DFT results

Formula  Symmetry  Case  Method  Remark  Result
Mg2Au3Ag3  Immm  -  optB88-vdW  -  D(E) averaged from about 0.2 eV below to about 0.2 eV above E_F 0.289 states/eV per atom
FeRhCo2  I-4m2  (100) surface, 5.4 Å film  r2SCAN+rVV10  -  D(E) averaged from about 0.2 eV below to about 0.2 eV above E_F 0.695 states/eV per atom; spin polarization near the Fermi level -57.79 %; max. atomic spin moment m_s 3.316 μ_B
(0001)-oriented ZrZn3 surface  P63/mmc, no. 194  thickness t = 6.5 Å  r²SCAN  doubtful  D(E) averaged from about 0.2 eV below to about 0.2 eV above E_F 0.570 states/eV per atom
Ti2Sn  Cmcm  -  BEEF-vdW  -  D(E) averaged from about 0.2 eV below to about 0.2 eV above E_F 1.206 states/eV per atom
MnP-type RhSb  -  -  DFT-LDA  -  D(E) averaged from about 0.2 eV below to about 0.2 eV above E_F 0.434 states/eV per atom
(001)-oriented Ti2AlO5 surface  Cmcm, no. 63  thickness t = 19.3 Å  r²SCAN  -  D(E) averaged from about 0.2 eV below to about 0.2 eV above E_F 0.484 states/eV per atom
TaPd6Cu5  -  (010) film, approximately 12 Å in thickness, {110}-oriented in the parent tetragonal frame, gold in place of the outermost copper  GGA-PBEsol  -  D(E) averaged from about 0.2 eV below to about 0.2 eV above E_F 0.357 states/eV per atom
TaCo2Ni  -  (0001) film, ≈12-Å-thick layer with the outermost Co substituted by Ir, indices in the ordered crystal's lattice basis  HSE  -  D(E) averaged from about 0.2 eV below to about 0.2 eV above E_F 0.299 states/eV per atom; spin polarization near the Fermi level 0.24 %; max. atomic spin moment m_s 1.337 μ_B
CaY2Cu6  P6/mmm  (10-10) surface, 12.5 Å film  SG4  doubtful  D(E) averaged from about 0.2 eV below to about 0.2 eV above E_F 0.629 states/eV per atom
Hf2TaGe2  P4/mbm, no. 127  -  GGA-PBEsol  -  D(E) averaged from about 0.2 eV below to about 0.2 eV above E_F 0.392 states/eV per atom; Voigt–Reuss–Hill shear modulus 103.5 GPa; Young's modulus (Voigt–Reuss–Hill average) 257.7 GPa; elastic stiffness coefficient c11 313.6 GPa; elastic stiffness coefficient c12 104.2 GPa; elastic stiffness coefficient c13 112.6 GPa
La2Sb  P4/nmm, no. 129  -  v2-sregTM  -  D(E) averaged from about 0.2 eV below to about 0.2 eV above E_F 1.145 states/eV per atom
(100)-oriented SrAu5Zn surface  I-4m2, no. 119  thickness t = 3.6 Å  HSE  -  D(E) averaged from about 0.2 eV below to about 0.2 eV above E_F 0.312 states/eV per atom
RhCo2NiAl4  R-3m  (10-10) surface, 5.9 Å film  DFT-LDA  -  D(E) averaged from about 0.2 eV below to about 0.2 eV above E_F 0.433 states/eV per atom; max. atomic spin moment m_s 0.008 μ_B
(10-10)-oriented CoAl5 surface  P-3m1, no. 164  thickness t = 9.7 Å  v2-sregTM  -  D(E) averaged from about 0.2 eV below to about 0.2 eV above E_F 0.535 states/eV per atom; spin polarization near the Fermi level -21.19 %; max. atomic spin moment m_s 1.261 μ_B
Fe4CoPd2Ni  P4mm  -  GGA-PBEsol  -  D(E) averaged from about 0.2 eV below to about 0.2 eV above E_F 0.850 states/eV per atom; spin polarization near the Fermi level -62.91 %; Voigt–Reuss–Hill shear modulus 83.53 GPa; Young's modulus (Voigt–Reuss–Hill average) 220.5 GPa; elastic stiffness coefficient c11 325.9 GPa; elastic stiffness coefficient c12 94.50 GPa
(100)-oriented HfNb2VC4 surface  I4/mmm, no. 139  thickness t = 4.4 Å  GGA-PBEsol  -  D(E) averaged from about 0.2 eV below to about 0.2 eV above E_F 0.429 states/eV per atom
(100)-oriented Sc2HfGe2 surface  P4/mbm, no. 127  thickness t = 10.7 Å  HSEsol  -  D(E) averaged from about 0.2 eV below to about 0.2 eV above E_F 0.815 states/eV per atom
Y2Pt6Si  R-3m, no. 166  -  HSE  -  D(E) averaged from about 0.2 eV below to about 0.2 eV above E_F 0.253 states/eV per atom
(110)-oriented Ta5W4Ru surface  P4/mmm, no. 123  thickness t = 6.8 Å  HSE  -  D(E) averaged from about 0.2 eV below to about 0.2 eV above E_F 0.799 states/eV per atom
Ta4Ga2C  -  (100) film, about 7 Å thick (on the ordered crystal's own axes), with Ti for the outermost Ta  HSE  -  D(E) averaged from about 0.2 eV below to about 0.2 eV above E_F 0.455 states/eV per atom
(100)-oriented HfVO4 surface  Pmmm, no. 47  thickness t = 7.7 Å  r²SCAN  -  D(E) averaged from about 0.2 eV below to about 0.2 eV above E_F 0.128 states/eV per atom; spin polarization near the Fermi level 100 %; max. atomic spin moment m_s 1.094 μ_B
(110)-oriented Nb2MnPd surface  P4/mmm, no. 123  thickness t = 4.1 Å  HSE  -  D(E) averaged from about 0.2 eV below to about 0.2 eV above E_F 0.870 states/eV per atom
(10-10)-oriented NiAs-type cobaltous sulfide surface  -  thickness t = 5.7 Å  HSE  -  D(E) averaged from about 0.2 eV below to about 0.2 eV above E_F 0.282 states/eV per atom
(0001)-oriented Y2Pt6P surface  R-3m, no. 166  thickness t = 22.7 Å  r²SCAN  -  D(E) averaged from about 0.2 eV below to about 0.2 eV above E_F 0.281 states/eV per atom
TiNbGe  I4/mmm, no. 139  -  vdW-DF2  -  D(E) averaged from about 0.2 eV below to about 0.2 eV above E_F 0.567 states/eV per atom
(101)-oriented Sc2RuZn2 surface  I4/mmm, no. 139  thickness t = 6.3 Å  r2SCAN+SOC  -  D(E) averaged from about 0.2 eV below to about 0.2 eV above E_F 0.701 states/eV per atom
(001)-oriented Ta3W4 surface  I4/mmm, no. 139  thickness t = 11.3 Å  HSE12  -  D(E) averaged from about 0.2 eV below to about 0.2 eV above E_F 0.522 states/eV per atom
TiMoReS6  Cm, no. 8  sheet, 2 ML  r2SCAN+rVV10  -  D(E) averaged from about 0.2 eV below to about 0.2 eV above E_F 0.181 states/eV per atom
BaGa  P63/mmc, no. 194  -  GGA-PBEsol  -  D(E) averaged from about 0.2 eV below to about 0.2 eV above E_F 1.003 states/eV per atom
(10-11)-oriented Li3In2 surface  R-3m, no. 166  thickness t = 11.7 Å  GGA-PBEsol  -  D(E) averaged from about 0.2 eV below to about 0.2 eV above E_F 0.318 states/eV per atom
(010)-oriented Co3NiCu3 surface  Imm2, no. 44  thickness t = 8.7 Å  r²SCAN  -  D(E) averaged from about 0.2 eV below to about 0.2 eV above E_F 0.637 states/eV per atom; spin polarization near the Fermi level -58.04 %; max. atomic spin moment m_s 2.099 μ_B
LaIrAs2  R-3m  (11-20) surface, 8.1 Å film  HSE  doubtful  D(E) averaged from about 0.2 eV below to about 0.2 eV above E_F 0.251 states/eV per atom